Simulation summary

BN (F-43m), B-site C (C<sub>B</sub>), off-centre C configuration with q = -1, phonon–electron scattering omitted by HSE06 (partly with r²SCAN force constants) + T-matrix and Boltzmann transport (remark: the same calculation in r2SCAN missed its lab check on dopants that give free carriers; the defect's scattering is probably a little low) -> defect concentration giving Δκ<sub>L</sub>/κ<sub>L</sub>,0 = −10% at 300 K 9.2e+18 cm^-3, defect concentration giving Δκ<sub>L</sub>/κ<sub>L</sub>,0 = −50% at 300 K 1.4e+20 cm^-3
gas-phase reaction Mo(C6H6)(CO)3 → Mo(C6H6)(CO)2 + CO by a collision-limit estimate on PBE0-D3(BJ) (remark: not checked against measurements) -> common logarithm of an upper bound on the high-pressure-limit rate constant in s⁻¹ at 200 °C -7.2, common logarithm of an upper bound on the high-pressure-limit rate constant in s⁻¹ at 300 °C -2.8, common logarithm of an upper bound on the high-pressure-limit rate constant in s⁻¹ at 400 °C 0.4
4H-CSi, W in an interstitial position (W<sub>i</sub>), 4H polytype, charge +1, spin 1/2, about C3v symmetry, nucleus: Si with 4 C at 1.77 to 2.05 Å and 1 W at 2.21 Å, 2.21 Å from the atom with the most spin, mean of 3 alike by PBEsol on HSE06 geometries (remark: the isotropic part lacks core polarization) -> isotropic ²⁹Si hyperfine parameter A<sub>iso</sub> 7.42 MHz, ²⁹Si anisotropic hyperfine parameter b (with A∥ = a + 2b) -1.93 MHz
reaction C5H6* → C5H5* + H* on the Mo(111) surface by optB88-vdW//rev-vdW-DF2 (remark: the same calculation in rev-vdW-DF2 missed its lab check) -> forward barrier E<sub>a</sub>,fwd, referenced to the adsorbed reactant 0.51 eV, transition-state energy referenced to the vapour-phase reactant -1.72 eV
the reaction cyclo[CH(SiH2)CHCHCHCH]* → cyclo[CH(SiH)CHCHCHCH]* + H* on Si-terminated NiSi2(111) by RPBE//rev-vdW-DF2 (remark: the saddle has no imaginary mode on a rigid slab; the barrier may be too low, as DFT didn't follow the whole path) -> forward barrier E<sub>a</sub>,fwd, referenced to the adsorbed reactant 0.97 eV
atomic O adsorbed on Al-terminated θ-CuAl2(001) by rev-vdW-DF2 -> d<sub>min</sub>(O–Al), adsorbate O to surface Al 1.84 Å
cleavage of the Si–N bond of the silicon nitride cluster model Si(OH)<sub>3</sub>-NH<sub>2</sub> by H<sub>3</sub>PO<sub>4</sub> in aqueous solution, 3 additional explicit H₂O, etchant at 1 mol L⁻¹, associative reaction path by B3LYP-D4/C-PCM (remark: this method missed its lab check; ωB97M-V's Si-N barriers are far below those from measured etch rates) -> Gibbs free energy increase at 25 °C between the two points that define the ωB97M-V barrier 18.1 kJ/mol
Al<sub>3</sub>Zr (001) (I4/mmm), outer planes as cut: Al/Zr/Al2/Zr at depths of 0.0/0.1/2.2/4.2 Å, axes: 4.0 × 4.0 × 17.3 Å by r²SCAN+rVV10//rev-vdW-DF2 (remark: not checked against measurements) -> specific surface energy (at mid-range chemical potentials) 2.04 J m-2
CHCCHCHC adsorbed on the Ni (111) facet by RPBE//rev-vdW-DF2 (remark: the same calculation in rev-vdW-DF2 missed its lab check) -> ΔE<sub>form</sub> (ref. CH<sub>4</sub>(g) and H<sub>2</sub>(g)) 7.14 eV
the reaction SiHOC(CF3)(CHC(CF3)(O))* → hfac* + SiH* on Rh(111), hfac: hexafluoroacetylacetonate by RPBE//rev-vdW-DF2 -> forward barrier E<sub>a</sub>,fwd, referenced to the adsorbed reactant 0.59 eV
layered hexagonal (held flat) Al0.67Sc0.33N with Mg on 4.17% of the cation sites and O on 4.17% of the anion sites, stress-free, one quasi-random Al30Sc16Mg2N46O2 cell by HSE06 on r²SCAN+rVV10 geometries (remark: not checked against measurements) -> energy difference from the wurtzite phase, E − E<sub>wurtzite</sub> 63.3 meV per formula unit
amorphous HfO<sub>2</sub> with 6.7 OH/nm², reaction Hf(NMe2)4 → HfC8H24N4(H)* (in which the surface's O-H bond parts, with what it took from the surface in brackets; Hf(NMe2)4 = tetrakis(dimethylamido)hafnium) at a full inhibitor layer of methoxytrimethylsilane (bound by SiMe3(OMe) + H* → SiC3H9* + CH4O; 2.5 per nm²), 1.19 nm² surface unit cell by r²SCAN+rVV10 (remark: an unconfirmed saddle; one patch of a glass that a learned potential made) -> QTAIM charge of the reacting O atom at the transition state -1.32 e, QTAIM charge of the reacting H atom at the transition state 0.58 e, QTAIM charge of the reacting N atom at the transition state -1.21 e
o-Hf<sub>0.5</sub>Zr<sub>0.5</sub>O<sub>2</sub>(100)/a-SiO<sub>2</sub> heterostructure, Zr atom (bonded to 6 O at 2.03 to 2.29 Å and 1 H at 2.15 Å; bonded to the added H; 1.1 Å into the orthorhombic Hf0.5Zr0.5O2 from the interface) at interstitial H (charge -1; 0.4 Å into the amorphous SiO2 from the interface) in a stack by HSE06 ΔSCF (remark: atoms' shifts narrowly missed their lab check; one small model of the interface; the alloy is an ordered stand-in) -> defect-induced shift in the Zr 3d binding energy of the same atom -0.43 eV
gaseous GaClI, name: chloroiodogallium by B2GP-PLYP-D3(BJ)//ωB97X-D3(BJ) (remark: not checked against measurements; probably a little low, as the bonds to iodine come out too short) -> electron affinity (vertical) 2.36 eV, VDE of the anion 3.47 eV
LiNbO<sub>3</sub> (R3c), LiNbO<sub>3</sub>-type phase, stretched in the [2-1-13] direction under uniaxial stress conditions by r2SCAN -> lowest phonon frequency (of the zone-centre optical modes, negative if imaginary, at 7.5% tensile strain) 4.36 THz
amorphous phase of In-Ga-Zn-O with 5:1:3 cation stoichiometry, Zn atom (neighbours O at 1.91, 1.98, 2.02 and 2.04 Å; nearest metal Zn at 2.99 Å; 3.75 Å from the defect) at interstitial H (charge +1; as a hydroxyl; nearest metals Zn at 2.4 Å, In at 2.5 Å, In at 2.8 Å, In at 3.0 Å and In at 3.1 Å) by r²SCAN ΔSCF (remark: not checked against measurements; a learned potential made the glass; without the cell's charged background, about 0.2 eV higher per unit of positive charge) -> Zn 2p XPS binding energy shift vs. the mean over Zn atoms in the defect-free film 0.18 eV
amorphous-phase SiO<sub>2</sub>, reaction Si-O + CH3OH → Si-OCH3 + H-O of one molecule with one Si-O bond, single reaction site picked for a low TS: breaking bond 1.64 Å, first shell of attacked Si 4 O, first shell of leaving O 2 Si, angle at leaving atom 128° by r²SCAN+rVV10 (remark: not checked against measurements; a learned potential made the glass) -> relative energy ΔE of the reactant complex (free gas + empty glass = 0) -0.33 eV
amorphous In-Ga oxide (In:Ga = 1:5), O atom (neighbours Ga at 1.81 Å (which has 3 O), Ga at 2.07 Å (5 O), In at 2.29 Å (6 O); 2.25 Å from the defect) at an O vacancy (charge +1; the missing O was bonded to 3 Ga; nearest metals Ga at 1.2 Å, Ga at 1.8 Å, Ga at 3.3 Å, Ga at 3.6 Å and Ga at 3.6 Å) by LAK on r²SCAN geometries (remark: a learned potential made the glass; this form is never the stable one in HSE06) -> s-channel spin population in the atom's projector augmented-wave sphere 0.004 electrons, p-projected spin density integrated over the atomic PAW sphere 0.050 electrons
the gas-phase dissociative ionization e⁻ + CrOCl → CrCl + O⁺ + 2 e⁻ by CCSD(T)//ωB97X-D3(BJ) (remark: not checked against measurements; a large triples correction) -> thermochemical threshold at 0 K 18.70 eV
third transition state in the aqueous cleavage of the Si-H bond of SiH(GeH3)F-H (a cluster model of SiGe) by OH⁻, 3 further explicit waters, etchant at 1 mol/L, associative path; at this point: H transfer by B3LYP-D4/C-PCM -> distance between the central Si and the leaving H 3.386 Å, imaginary frequency magnitude 1055 cm-1
a-InGaZnO<sub>4</sub> (cooling rate 270 K/ps), Ga atom (bonded to 4 O; 3.74 Å from the defect) at interstitial H (charge -1; as H on metal; nearest metals Zn at 1.6 Å, Zn at 1.8 Å, In at 2.7 Å, Zn at 3.2 Å and Zn at 3.6 Å) by LAK on r²SCAN geometries (remark: such values missed their lab check; a learned potential made the glass; the structure isn't a minimum in HSE06; usually not the lowest form at this charge) -> ⁷¹Ga quadrupolar coupling constant C_Q 20.4 MHz
Ge(110) with adsorbed H covering the rest of the surface, band of the symmetric Ge-H stretch of GeH3 bonded to Ge (one mode per cell) at the reacting site before the step GeH3* → GeH* + H2(g) (at two bonded surface atoms (Ge-GeH3 and Ge-H)), 1.4 nm² supercell by r²SCAN+rVV10 (remark: not checked against measurements; this method's intensities are noisy on Si and Ge, and weak ones by twofold or more) -> IR intensity per cell from the dynamic dipole normal to the surface 47 km/mol
rutile TiO<sub>2</sub> with 2 Al_Ti and 1 V_O per 16-f.u. cell, most stable candidate in the search, (101) layer of P1 symmetry locked in plane to the MoO<sub>2</sub> lattice by r²SCAN+rVV10 (remark: not checked against measurements; the rutile cell can't hold a distortion that may lower it; for one orientation of the dopants) -> VBM O fraction 0.96, Ti weight at the conduction band minimum (CBM) 0.94, O weight at the conduction band minimum (CBM) 0.06
step in which adsorbed CH<sub>2</sub> and adsorbed O react to give adsorbed CH and adsorbed OH on W(110) by harmonic transition-state theory on optB88-vdW//rev-vdW-DF2 (remark: the same calculation in rev-vdW-DF2 missed its lab check on barriers) -> log10 of the forward reaction rate per site in s⁻¹ at unit coverages and 200 °C 0.7, log10 of the forward reaction rate per site in s⁻¹ at unit coverages and 300 °C 2.9, log10 of the forward reaction rate per site in s⁻¹ at unit coverages and 400 °C 4.4, 300 °C reverse rate constant per site at unit coverages, log10(k/s⁻¹) 6.7
reaction Ru(acac)3(g) + 3/2 BH3(g) → Ru(s) + 3/2 BH2OC(CH3)(CHC(CH3)(O))(g) + 3/2 Hacac(g), Hacac: acetylacetone (enol), acac: acetylacetonate by r²SCAN+rVV10//rev-vdW-DF2 (remark: this method missed its lab check, putting depositions too far uphill) -> reaction energy from total electronic energies -3.50 eV, reaction Gibbs energy at 200 °C with all gaseous species at partial pressures of 1 bar -3.87 eV, reaction Gibbs energy at 300 °C with all gaseous species at partial pressures of 1 bar -3.97 eV, reaction Gibbs energy at 400 °C with all gaseous species at partial pressures of 1 bar -4.07 eV
B<sub>2</sub>Ti (P6/mmm), Ni dissolved, Δμ<sub>i</sub> ≤ 0 and vacancy E<sub>f</sub> ≥ 0 as the only bounds on the rich limits, no limits from other compounds by PBEsol on r²SCAN geometries (remark: not checked against measurements; may not be converged with the cell's size; this route is in doubt) -> activation energy for interstitial diffusion at equilibrium under Ti-rich conditions, referenced to the most stable site 5.94 eV, activation energy for interstitial diffusion at equilibrium under B-rich conditions, referenced to the most stable site 6.01 eV
H at an interstitial site in amorphous In-Ga-Zn oxide (In:Ga:Zn = 3:1:1 at. ratio), charge +1, hydroxyl O bonded to In at 2.17, 2.37 and 2.55 Å, next O at 1.82 Å from H by r2SCAN (remark: a learned potential made the glass; this method's wavenumbers just missed their lab check) -> O-H stretching frequency in the harmonic approximation 3192 cm-1, length of the O–H bond 0.993 Å, Bader charge of the hydrogen atom 0.59 e
a 4-atom Ru cluster on hydroxylated α-Al2O3(0001), with 15.3 bridging OH per nm², lowest form found, unreacted with the surface by HSE06+D3(BJ)//r²SCAN+rVV10 (remark: the same calculation in r2SCAN+rVV10 missed its lab check; rests on an intact structure that is metastable against reacting with the surface; its magnetic state differs between methods; the flat form isn't level) -> E<sub>b</sub>/n relative to isolated adatoms (positive = attractive) 1.68 eV
non-crystalline In-Ga oxide of metal composition In:Ga = 2:1, In atom (bonded to 4 O; 3.23 Å from the defect) at an O vacancy holding two H (charge +2; as one H on metal and a hydroxyl; the missing O was bonded to 3 In and 1 Ga; nearest metals In at 2.1 Å, Ga at 2.1 Å, In at 2.4 Å, In at 2.6 Å and In at 3.3 Å) by r2SCAN (remark: not checked against measurements; a learned potential made the glass; without the cell's charged background, about 0.2 eV higher per unit of positive charge; with the core hole its sign may differ) -> initial-state In 1s core-level shift (CLS) from the mean In binding energy in the defect-free film 0.56 eV, initial-state In 1s core-level binding energy shift relative to the same atom in the defect-free structure 0.27 eV
rutile O<sub>2</sub>Ti (P4<sub>2</sub>/mnm), Ti-site vanadium by r²SCAN with HSE06 band edges (remark: such peaks were too low in GaN; this method missed its lab check on levels) -> PL peak position for radiative hole capture by the 0 charge state 1.04 eV
the Si-terminated fluorite NiSi2(111) / 7 atomic planes of N-terminated rock-salt TiN(111) / Si-terminated fluorite NiSi2(111) junction, listed from the bottom up, matched at 7:12:7 surface cells, strained by up to 1.9%, each crystal's close-packed rows turned from the last one's by 11° then 11°, the two leads aligned by r2SCAN (remark: an idealized interface) -> interface distance d<sub>int</sub> between TiN and the top NiSi<sub>2</sub> 1.36 Å, nearest-neighbor N-Si distance (shortest) across the upper TiN/NiSi<sub>2</sub> interface 1.72 Å, nearest-neighbor N-Ni distance (shortest) across the upper TiN/NiSi<sub>2</sub> interface 2.15 Å, nearest-neighbor Ti-Si distance (shortest) across the upper TiN/NiSi<sub>2</sub> interface 2.61 Å, nearest-neighbor Ti-Ni distance (shortest) across the upper TiN/NiSi<sub>2</sub> interface 3.41 Å
amorphous phase of In-Ga-Zn-O with 1:3:6 cation stoichiometry, O atom (of those within 4 Å) whose 1s level changes most at an O vacancy (charge +2) by r²SCAN with a full core hole (remark: such values missed their lab check; a learned potential made the glass; some sites aren't minima in HSE06; some sites include a lasting rearrangement of the glass) -> mean O K-edge absorption onset over the 4 sites bonded to 1 In, 1 Ga and 2 Zn (cross-section threshold 0.25 Mb, 1 eV broadening, calibrated to the measured ZnO peak) 532.18 eV, center of gravity of the O K-edge absorption from 528 to 548 eV (mean of 17 sites, 1 eV broadening, energy scale calibrated to the measured ZnO peak) 538.58 eV, O K-edge XANES centroid energy (min. of 17 sites, range 528–548 eV, broadening 1 eV, calibrated to the expt. ZnO peak) 538.16 eV, highest O K-edge XAS centroid among 17 sites (528–548 eV window, 1 eV broadening, aligned to the experimental peak of ZnO) 539.08 eV, O K-edge centroid scatter (1σ, 17 sites) 0.25 eV, E<sub>centroid</sub> (O K-edge XAS, 528–548 eV, 1 eV broadening, calibrated to expt. ZnO peak, avg. of the 3 sites bonded to 2 Ga + 1 Zn) 538.66 eV